Calculated properties

According to r2SCAN+D3(BJ), a sheet of TiSSe (space group P3m1) (5 layers) has an electronic density of states near the Fermi level (within about 0.2 eV) of 0.137 states/eV per atom.
At the DFT (PBE) level, the (11-20) surface plane of Ca<sub>2</sub>NH (space group #164) (3.5 Å film) shows an electron affinity χ of 1.26 eV.
At the DFT (PBE) level, a C dopant on a N site (next to 6 Hf) in ordered Hf<sub>0.5</sub>Zr<sub>0.5</sub>N (space group #187) (16.7% C) shows a unit-cell parameter a of 3.187 Å, a unit-cell parameter c of 16.46 Å, an average bond length at the dopant site (6 nearest neighbors) of 2.272 Å and a relative change in volume per atom of 1.362 %.
At the PBE+D3(BJ) level, TiSn3S7Se (space group Cm) shows an average electron effective mass of 0.75 m_0.
At the PBE+D3(BJ) level, BiTaS<sub>2</sub>Se<sub>2</sub> (space group #8) shows a unit-cell parameter a of 12.21 Å, a lattice constant b of 3.585 Å, a unit-cell parameter c of 6.639 Å, a density of 7.082 g cm⁻³, a nearest-neighbor distance averaged over all atoms of 2.545 Å and an angle β between the conventional lattice vectors a and c of 99.20 °.
At the DFT-LDA level, the (0001) surface plane of alpha-quartz GeO<sub>2</sub> (space group #152) (7.7 Å film) shows an electron affinity χ of 6.02 eV.
According to DFT (PBEsol), the (11-20) surface of CdSnAs2 (space group R-3m) (6.0 Å film) has a nearest-neighbor distance averaged over all atoms of 2.638 Å, a film thickness t from the outermost nuclear positions of 4.806 Å and a closest atom–atom distance of 2.582 Å.
At the PBE+D3(BJ) level, TiZrNTe2 (space group R3m) shows a unit-cell parameter a of 3.365 Å, a unit-cell parameter c of 29.53 Å, a density of 7.023 g cm⁻³, a nearest-neighbor distance averaged over all atoms of 2.475 Å and an average interlayer distance d of 9.842 Å.
At the optB88-vdW level, a Ge dopant on a Si site (10-fold site) in Ta<sub>5</sub>Si<sub>3</sub> (space group #69) (1 in 12) shows an electronic density of states near the Fermi level (within about 0.4 eV) of 0.347 states/eV per atom.
At the DFT (PBE) level, a neutral missing P atom in CuPt-ordered GaP<sub>0.5</sub>As<sub>0.5</sub> (space group #160) (28-atom cell) shows a mean outward relaxation of the nearest neighbours around the defect of -0.167 Å and a maximum displacement of a host atom from its unrelaxed position of 0.663 Å.
According to DFT (PBE), ordered Hg<sub>0.125</sub>Zn<sub>0.875</sub>Se (space group #6) has a density of 5.477 g cm⁻³, a nearest-neighbor distance averaged over all atoms of 2.496 Å, a unit-cell parameter a of 7.101 Å, a lattice constant b of 4.090 Å, a unit-cell parameter c of 13.47 Å and an angle β between the conventional lattice vectors a and c of 90.05 °.
At the DFT (PBEsol) level, BaSr2CdGe4Si (space group Cm) shows an electronic density of states near the Fermi level (within about 0.4 eV) of 0.275 states/eV per atom and a mixing energy relative to Sr<sub>3</sub>CdGe<sub>4</sub>Si and Ba<sub>3</sub>CdGe<sub>4</sub>Si in the Cm structure of 12.16 meV atom⁻¹.
At the DFT (PBEsol) level, a neutral Se vacancy (site 4 of 4) in a sheet of TaMo3Se8 (36-atom cell, from the pure elements) shows an E<sub>form</sub> of 2.66 eV.
At the DFT (PBE) level, a (100) film of InGa2P2As (about 8 Å thick (on the ordered crystal's own axes), with N for the outermost As) shows a theoretical band-gap energy of 0.96 eV.
At the r2SCAN+D3(BJ)+SOC level, zinc-blende GaAs (space group F-43m) (remark: doubtful: it includes the strain energy of another functional's geometry) shows a formation energy of -0.42 eV atom⁻¹. Experimentally, it has a formation enthalpy of -72 kJ/mol (cubic).
According to DFT (PBEsol), a P dopant on a Si site (next to 4 Si) in Si<sub>3</sub>C (space group #115) (under +1.2% of biaxial strain in the (001) plane, 1 in 24) has an electronic density of states near the Fermi level (within about 0.4 eV) of 0.108 states/eV per atom.
According to DFT-LDA, the (100) surface plane of GeSi<sub>5</sub> (space group #44) (5.8 Å film, hydrogen-capped) has an ionization potential (IP) of 4.93 eV.
At the DFT (PBE) level, the (100) surface plane of Hf<sub>2</sub>CN (space group #12) (14.6 Å film) shows a vacuum work function of 3.22 eV.
At the MACE-MPA-0+D3(BJ) (machine-learned potential) level, ordered InTe<sub>0.5</sub>Se<sub>0.5</sub> (space group #160) shows a lowest ω<sub>opt</sub>(Γ) (< 0 if imaginary) of 37.04 1/cm.
At the DFT (PBE) level, the (010) surface plane of GeSi<sub>2</sub>C<sub>2</sub>Sn (space group #8) (6.9 Å film) shows an ionization potential (IP) of 4.70 eV.
According to DFT (PBEsol), the (10-10) surface plane of Zr<sub>2</sub>NbN<sub>3</sub> (space group #164) (11.0 Å film) has a vacuum work function of 3.83 eV.
At the PBE+D3(BJ) level, the (100) surface plane of LiMgAs (space group #129) (11.8 Å film) shows a vacuum work function of 3.63 eV.
At the DFT (r2SCAN) level, the (010) surface plane of Y<sub>2</sub>Sc<sub>3</sub>N<sub>5</sub> (space group #71) (4.7 Å film) shows an ionization potential (IP) of 3.14 eV.
According to rSCAN, the (001) surface plane of Li<sub>4</sub>NH (space group #88) (4.9 Å film) (remark: doubtful: it includes the strain energy of another functional's geometry) has a surface energy σ of 0.84 J m⁻².
At the DFT-LDA level, a sheet of GeSb2Te4 (space group R3m) (2 layers) shows a cleavage energy of 0.46 J m⁻².
According to DFT (PBE), Hf3CN2 (space group I4/mmm) has an electronic density of states near the Fermi level (within about 0.2 eV) of 0.245 states/eV per atom, a Voigt–Reuss–Hill shear modulus of 180.1 GPa, a Young's modulus (Voigt–Reuss–Hill average) of 436.7 GPa, an elastic modulus C<sub>11</sub> of 490.3 GPa, an elastic modulus C<sub>12</sub> of 172.5 GPa and an elastic modulus C<sub>13</sub> of 108.8 GPa.
According to AM05, Hf<sub>2</sub>TiSnO<sub>8</sub> (space group #3) has a theoretical band-gap energy of 3.01 eV.
At the PET-OMat-S (machine-learned potential) level, the (100) surface plane of SnSi<sub>2</sub>Ge<sub>3</sub> (space group #119) (4.0 Å film, hydrogen-capped) shows an excess energy per unit surface area vs. the bulk and free H<sub>2</sub> molecules of 0.187 J m⁻².
According to DFT-LDA, a thin (001)-oriented layer of SnSe (about 12 Å thick) has a theoretical direct gap E<sub>g</sub>,dir of 0.429 eV.
At the SCAN level, the (001) surface of GaAl2 (space group I4/mmm) (17.6 Å film) shows an electronic density of states near the Fermi level (within about 0.2 eV) of 0.382 states/eV per atom.
According to PET-OMat-S (machine-learned potential), a Hg dopant on an In site in a sheet of InTe (1 in 18) has an energy of substitution of 0.68 eV.
According to DFT (PBE), Rb<sub>2</sub>Mg<sub>2</sub>SbBi (space group #99) has a unit-cell parameter a of 4.973 Å and a unit-cell parameter c of 8.706 Å.